Ti$_2$Zr$_2$MoC$_5$ in #160
functional: PBEsol
density of states within about 0.4 eV of the Fermi level: 0.272 states/eV per atom

HfAuIn in I4/mmm
functional: PBEsol
density of states within about 0.2 eV of the Fermi level: 0.293 states/eV per atom
shear modulus (Hill average): 37.48 GPa
Young's modulus (Hill average): 100.2 GPa
elastic constant C11: 139.2 GPa
elastic constant C12: 72.05 GPa
elastic constant C13: 85.05 GPa

Hf3Co2Si2Ge in Cmc21
functional: PBEsol
formation energy: -0.83 eV per atom

BaAl$_2$Ti$_2$O$_8$ in #147, Ge at the Al position (GeAl), 1 in 4
functional: HLE16
calculated widest gap near the Fermi level: 3.730 eV
calculated gap between filled and empty levels: 0.000 eV

powellite (calcium molybdate), P at the O position (PO), 1 in 16
functional: PBEsol
substitution energy: 6.38 eV

indium phosphide in #136, (001)-oriented surface, 14.6 Å film
functional: PBEsol
ionization energy: 5.13 eV
measured: InP (F-43m): ionisation energy 5.75 eV

Sn2Zr3Se8 in C2/m
functional: r2SCAN+SOC
calculated smallest direct gap: 1.055 eV

ZrTi6SnSi3 in R3m
functional: PET-OMAD-S (machine-learned potential)
shear modulus (Hill average): 59.38 GPa
Young's modulus (Hill average): 154.0 GPa
highest zone-centre vibration of the computed cell: 378.3 cm⁻¹
energy of mixing from ZrTi6Sn4 and ZrTi6Si4 in the R-3m structure: 2.595 meV/atom
Poisson's ratio (Hill average): 0.297
longitudinal speed of sound in a polycrystal: 6.166 km/s

Ta$_3$WMo$_2$ in #65, (100)-oriented surface, 9.2 Å film
functional: HSE06
work function: 4.86 eV

Y3NO3 in R-3m, neutral O vacancy, 28-atom cell
functional: r2SCAN
mean outward shift of the defect site's first shell of neighbours: 0.056 Å
largest shift of a host atom: 0.135 Å

Pt$_2$Pd$_4$In in #12, (110)-oriented surface, 10.7 Å film
functional: r2SCAN
density of states within about 0.2 eV of the Fermi level: 1.100 states/eV per atom

TiPd$_2$Sb in #123, Ge at the Sb position (GeSb), 1 in 8
functional: r2SCAN
lattice constant a: 4.004 Å
lattice constant c: 4.110 Å
mean distance from the doped site to its 12 nearest neighbours: 2.801 Å
change in volume per atom: -1.105 %

RbCrSnSe$_4$ in #6, neutral Se vacancy (VSe) (site 1 of 4), 28-atom cell
functional: HSE06
remark: doubtful: the moment doesn't fit the electron count, so bands are partly filled on this k-mesh
calculated gap between filled and empty levels: 0.000 eV
net spin moment of the cell: 10.5 μB
largest spin moment on one atom: 3.263 μB

ZnIn$_5$Te$_8$ in #5, neutral In vacancy (VIn) (site 2 of 4), 28-atom cell
functional: PBEsol
density of states within about 0.4 eV of the Fermi level: 0.260 states/eV per atom

PdTeI$_2$ in #11, 2D form, 2 layers
functional: r2SCAN+D3(BJ)
calculated smallest direct gap: 0.599 eV

indium antimonide in #63, Ga at the In position (GaIn) (site 1 of 2), 8.33% Ga
functional: PBEsol
remark: doubtful: the k-mesh, or the interpolation on it, may be too coarse
density of states within about 0.4 eV of the Fermi level: 0.365 states/eV per atom